formula & space group & system & method & remark & result \\
\hline
the reaction Rh(CH2CHCHCH2)* → Rh(CH2CHCHCH)* + H* on Rh(100) & - & - & rev-vdW-DF2 & - & carbon-hydrogen distance in the activated complex (bond being broken) 1.63 angstrom; absolute value of the transition-state imaginary frequency, frozen slab 789 cm-1; Bader charge on the adsorbate in the transition state (net) -0.16 e; zero-point energy correction to the forward activation energy -0.17 eV \\
(111) CaF$_2$ surface & - & reaction Ca(C2H5)2* → Ca vacancy + Ca(C2H5)2(g) at a top Ca atom (originally bonded to 7 F), A = 1.52 nm² per surface cell & r2SCAN+rVV10 & not checked against measurements & desorption energy of the volatile etch product 5.66 eV \\
wurtzite ZnO & P6$_3$mc & Ni$_{\mathrm{i}}$, defect conc. 1E20/cm3, q = +2, 2 unpaired e⁻, excl. free-carrier scattering & HSE06 (partly with r2SCAN force constants) + T-matrix and Boltzmann transport & the same calculation in r2SCAN missed its lab check on dopants that give free carriers; the defect's scattering is probably a little low; leaves out scattering by the defect's spin or reorientation & defect contribution to the mean phonon scattering rate at 1.5 THz 4.0 ns⁻¹; defect contribution to the mean phonon scattering rate at 2 THz 25 ns⁻¹; defect contribution to the mean phonon scattering rate at 3 THz 80 ns⁻¹; defect contribution to the mean phonon scattering rate at 4 THz 100 ns⁻¹ \\
amorphous gallium zinc oxide with an atomic Ga:Zn ratio of 2:1 & - & O atom (bonded to 3 Ga; 2.98 Å from the defect) at interstitial H (charge -1; as H on metal; nearest metals Ga at 1.6 Å, Ga at 2.0 Å, Ga at 2.5 Å, Ga at 3.1 Å and Zn at 3.4 Å) & HSE06 on r2SCAN geometries & such values missed their lab check; a learned potential made the glass; usually not the lowest form at this charge & ¹⁷O NMR quadrupolar coupling parameter C_Q 6.16 MHz \\
reaction Ru(Me-amd)2(CO)2* → Ru(CH3NC(CH3)NCH2)(Me-amd)(CO)2* + H* on Ru(0001) precovered with 5.0 CH3 per nm² & - & 1.59 nm² cell, Me-amd: N,N'-dimethylacetamidinate & r2SCAN+rVV10//rev-vdW-DF2 & the same calculation in rev-vdW-DF2 missed its lab check on clean surfaces' barriers; any barrier to entering the layer is left out & E$_{TS}$ relative to the gas-phase reactant -2.02 eV \\
one F atom on freestanding h-BN monolayer with a 6-atom vacancy cluster (one hexagon) & - & - & rev-vdW-DF2 on r2SCAN+rVV10 geometries & r2SCAN+rVV10 missed the one such barrier measured; the top is no saddle, but the path's highest minimum; only between two bound sites, not for getting free; leaving the opening costs more; partly strain, at r2SCAN+rVV10's lattice constant & activation energy for crossing the sheet from the site where it lands 0.00 eV \\
otherwise bare AlSb(110) & - & reaction C2H5* → H* + C2H4(g) (β-hydride elimination; the group's β H atom goes to a surface Sb atom that is bonded to its site) at two bonded surface atoms (Al-C2H5 and bare Sb), lateral cell area of 1.61 nm² & transition-state theory on RPBE//r2SCAN+rVV10 & not checked against measurements & log₁₀ of the first-order rate constant for barrier crossing at 400 °C, in s⁻¹ -0.1; log₁₀ of the first-order rate constant for barrier crossing at 550 °C, in s⁻¹ 2.3; log₁₀ of the first-order rate constant for barrier crossing at 700 °C, in s⁻¹ 3.9 \\
PtSSe/PtSe$_2$ heterobilayer (PtSSe on top, ordered S-Pt-Se from the bottom) at the midpoint between the AbC AbC and AbC BcA stackings & - & anion positions in capital letters, lowest plane first, strained to remove the lattice mismatch & HSE06-D3(BJ) on r2SCAN+rVV10 geometries & not checked against measurements; sensitive to the layer spacing, which this method didn't relax & relative energy with respect to AbC AbC stacking 95.50 meV per unit cell \\
hydroxylated α-Al2O3(0001), with 15.3 bridging OH per nm² & - & reaction O-H* + Al(iPr)3 → O-Al(iPr)2* + C3H8 (first ligand exchange), 1.37 nm² cell & r2SCAN+rVV10 & the saddle covers only part of the step & Δμ$_⊥$ per cell (TS minus unreacted surface, positive toward vacuum) -0.28 e Å \\
zinc-blende GaAs & F-43m & interstitial W, net spin 3 μB at charge +3 and 2 μB at charge +2 & hybrid DFT (HSE06) & such values missed their lab check & 0 K emission peak width (FWHM) for capture of a CBM electron by the +3 charge state 0.12 eV \\
rock salt AlN with As on 4.17% of the anion sites & - & stress-free, Al48N46As2 cell & r2SCAN+rVV10 & this method missed its lab check & relative energy (wurtzite phase = 0) 430.9 meV per formula unit \\
(110) CuCl surface & - & ligand transfer Cl* + CH3COOH → CH3COO* + HCl, which hands CH3COO to a top Cu atom (originally bonded to 3 Cl), A = 1.60 nm² per surface cell & r2SCAN+rVV10 & not checked against measurements; the whole slab distorted, so it may not be the real surface & ΔE$_{ads}$ before reaction (negative if bound) -0.78 eV; reaction energy with the surface in its lowest-energy configuration found, separated reactants to separated products 0.46 eV \\
AlCl3* → AlCl2* + Cl* on Co(0001) & - & - & harmonic transition-state theory on optB88-vdW//rev-vdW-DF2 & the same calculation in rev-vdW-DF2 missed its lab check on barriers; it probably has a faster way to split; an earlier saddle may be higher; a reactant or product has no intact minimum & log10 of the reverse reaction rate per site in s⁻¹ at unit coverages and 300 °C 11.0 \\
ferroelectric orthorhombic HfO$_2$ & - & N$_{\mathrm{O}}$, O site, CN = 3 (Hf), d$_{avg}$ = 2.10 Å, M = 0 μB (q = +1), 1 μB (q = 0) & hybrid DFT (HSE06) & a lower electronic state was found; such values missed their lab check & E(q = +1, R$_{eq}$ of q = 0) − E(q = +1, R$_{eq}$ of q = +1) 2.13 eV; E(q = 0, R$_{eq}$ of q = +1) − E(q = 0, R$_{eq}$ of q = 0) 4.20 eV \\
transition state for conversion of AlH(CH$_3$)$_2$ and H$_2$ into AlH$_2$(CH$_3$) and CH$_4$ by homogeneous vapor-phase protonolysis & - & on the singlet surface & ωB97X-D3(BJ) & - & magnitude of ν$_{imag}$ 1399 cm-1; r(Al–H) for the extra bond linking the two reactants 1.66 angstrom; Mayer bond order of the extra aluminum–hydrogen bond connecting the two reactant fragments 0.30; total Hirshfeld charge of the reactant 1 fragment 0.02 e \\
Nb$_4$N$_3$ & I4/mmm & Cr dissolved, element-rich limits at μ$_i$ = μ$_i$(pure element) or where a vacancy formation energy reaches zero, other compounds neglected & RPBE on r2SCAN geometries & not checked against measurements & equilibrium activation energy for diffusion by the interstitial mechanism, relative to its most stable site (Nb-rich limit) 5.99 eV; equilibrium activation energy for diffusion by the interstitial mechanism, relative to its most stable site (N-rich limit) 7.36 eV \\